Computed values

the gas-phase reaction HfBr3 → HfBr2 + Br was studied in PBE0-D3(BJ), where its d<sub>reactant</sub>(Hf-Br), leaving ligand equals 2.453 angstrom, its total Wiberg-Mayer bond order to the dissociating ligand equals 1.10, its relaxed force constant of the breaking bond equals 213 N/m, its atoms-in-molecules (AIM) charge on the leaving ligand in the reactant equals -0.61 e and its vertical electronic dissociation energy (unrelaxed fragments) equals 477 kJ/mol.
Within PBE0-D3(BJ), the gas-phase reaction HfBr(NMe2)3 → Hf(NMe2)3 + Br is found to have a d<sub>reactant</sub>(Hf-Br), leaving ligand of 2.546 angstrom, a total Wiberg-Mayer bond order to the dissociating ligand of 0.84, a relaxed force constant of the breaking bond of 164 N/m, an atoms-in-molecules (AIM) charge on the leaving ligand in the reactant of -0.70 e and a vertical electronic dissociation energy (unrelaxed fragments) of 503 kJ/mol.